DFT results

* amorphous In-Zn oxide (In:Zn = 1:2), In atom (bonded to 5 O; to 6 O without the defect; 2.75 Å from the defect) at an O vacancy holding two H (charge 0; as two H on metals; the missing O was bonded to 2 In and 2 Zn; nearest metals In at 2.1 Å, Zn at 2.2 Å, Zn at 2.4 Å, In at 2.8 Å and Zn at 3.0 Å): HSE06 on r2SCAN geometries (remark: such values missed their lab check, which had only other elements; a learned potential made the glass; includes a lasting rearrangement of the glass) ¹¹⁵In quadrupole coupling C_Q (eQV_zz/h) 195 MHz
* amorphous 3:1:2 indium-gallium-zinc oxide, In atom (with a share of the trapped electrons; neighbours O at 2.17, 2.26, 2.30 and 2.36 Å; nearest metal Zn at 2.75 Å; 2.96 Å from the defect) at interstitial H (charge -1; as a hydroxyl; nearest metals In at 2.5 Å, In at 2.6 Å, Zn at 2.6 Å, Zn at 2.7 Å and Zn at 2.7 Å): r²SCAN (remark: such values missed their lab check, which had only other elements; a learned potential made the glass; metals trap two of the electrons, and in HSE06 such forms are almost never as stable as charge +1; includes a lasting rearrangement of the glass) ¹¹⁵In quadrupole coupling C_Q (eQV_zz/h) -238 MHz, electric-field-gradient (EFG) asymmetry η 0.84
* amorphous In-Ga-Zn oxide (In:Ga:Zn = 10:1:1), In atom (bonded to 6 O; 2.70 Å from the defect) at an O vacancy holding two H (charge +2; as one H on metal and a hydroxyl; the missing O was bonded to 2 Ga and 1 Zn; nearest metals Ga at 1.8 Å, Zn at 1.9 Å, Ga at 2.8 Å, Ga at 3.2 Å and In at 3.5 Å): HSE06 on r2SCAN geometries (remark: such values missed their lab check, which had only other elements; a learned potential made the glass) ¹¹⁵In quadrupole coupling C_Q (eQV_zz/h) -397 MHz
* a-InGaO (In:Ga = 1:2), In atom (bonded to 5 O; 3.17 Å from the defect) at an O vacancy (charge 0; the missing O was bonded to 1 In and 2 Ga; nearest metals Ga at 1.5 Å, In at 1.9 Å, Ga at 2.4 Å, In at 3.2 Å and Ga at 3.6 Å): r²SCAN (remark: such values missed their lab check, which had only other elements; a learned potential made the glass) ¹¹⁵In quadrupole coupling C_Q (eQV_zz/h) -269 MHz, electric-field-gradient (EFG) asymmetry η 0.47
* amorphous 2:3:1 indium-gallium-zinc oxide, In atom (neighbours O at 2.08, 2.09, 2.11, 2.16 and 2.29 Å; nearest metal Ga at 3.00 Å; 2.31 Å from the defect) at an O vacancy (charge +2; the missing O was bonded to 2 In and 2 Ga; nearest metals Ga at 2.1 Å, In at 2.3 Å, Ga at 2.4 Å, In at 2.7 Å and Ga at 3.3 Å): LAK on r2SCAN geometries (remark: such values missed their lab check, which had only other elements; a learned potential made the glass) ¹¹⁵In quadrupole coupling C_Q (eQV_zz/h) -212 MHz, electric-field-gradient (EFG) asymmetry η 0.61
* a-InZnO (In:Zn = 2:1), In atom (bonded to 5 O; to 6 O without the defect; 2.39 Å from the defect) at an O vacancy (charge 0; the missing O was bonded to 3 In and 1 Zn; nearest metals In at 1.2 Å, In at 2.2 Å, In at 2.4 Å, Zn at 2.6 Å and In at 3.6 Å): r²SCAN (remark: such values missed their lab check, which had only other elements; a learned potential made the glass; it may ionize in a larger cell) ¹¹⁵In quadrupole coupling C_Q (eQV_zz/h) 261 MHz, electric-field-gradient (EFG) asymmetry η 0.81
* amorphous In2O3, In atom (bonded to 5 O and 1 H; to 6 O without the defect; 1.95 Å from the defect) at an O vacancy holding one H (charge +1; as H on metal; the missing O was bonded to 3 In; nearest metals In at 2.1 Å, In at 2.2 Å, In at 2.3 Å, In at 3.1 Å and In at 3.2 Å): HSE06 on r2SCAN geometries (remark: such values missed their lab check, which had only other elements; a learned potential made the glass; the sign means little, as η is near 1) ¹¹⁵In quadrupole coupling C_Q (eQV_zz/h) -96 MHz
* a-InGaO (In:Ga = 3:1), In atom (bonded to 6 O; to 5 O without the defect; 3.70 Å from the defect) at an O vacancy (charge +2; the missing O was bonded to 4 In; nearest metals In at 2.2 Å, In at 2.4 Å, In at 2.7 Å, In at 2.7 Å and In at 3.3 Å): LAK on r2SCAN geometries (remark: such values missed their lab check, which had only other elements; a learned potential made the glass; includes a lasting rearrangement of the glass) ¹¹⁵In quadrupole coupling C_Q (eQV_zz/h) 179 MHz
* a-InZnO (In:Zn = 5:1), In atom (bonded to 5 O; 2.91 Å from the defect) at interstitial H (charge -1; as a hydroxyl; nearest metals In at 2.5 Å, In at 2.6 Å, In at 2.6 Å, In at 2.8 Å and In at 2.9 Å): LAK on r2SCAN geometries (remark: such values missed their lab check, which had only other elements; a learned potential made the glass; it may ionize in a larger cell; metals trap two of the electrons, and in HSE06 such forms are almost never as stable as charge +1) ¹¹⁵In quadrupole coupling C_Q (eQV_zz/h) 196 MHz
* a-InGaO (In:Ga = 2:1), In atom (bonded to 5 O at 2.11 to 2.24 Å), no defects, quench #3: r2SCAN with semicore states (remark: such values missed their lab check, which had only other elements; a learned potential made the glass) ¹¹⁵In quadrupole coupling C_Q (eQV_zz/h) 160 MHz
* amorphous In-Ga-Zn oxide (In:Ga:Zn = 5:1:6), In atom (bonded to 5 O; 2.64 Å from the defect) at an O vacancy holding one H (charge -1; as H on metal; the missing O was bonded to 3 In and 1 Ga; nearest metals In at 2.2 Å, In at 2.6 Å, Ga at 2.7 Å, In at 2.8 Å and In at 3.3 Å): LAK on r2SCAN geometries (remark: such values missed their lab check, which had only other elements; a learned potential made the glass; it may ionize in a larger cell; metals trap two of the electrons, and in HSE06 such forms are almost never as stable as charge +1) ¹¹⁵In quadrupole coupling C_Q (eQV_zz/h) -326 MHz
* amorphous 4:1:1 indium-gallium-zinc oxide, In atom (bonded to 5 O at 2.09 to 2.32 Å), no defects, quench #5: r2SCAN with semicore states (remark: such values missed their lab check, which had only other elements; a learned potential made the glass) ¹¹⁵In quadrupole coupling C_Q (eQV_zz/h) -245 MHz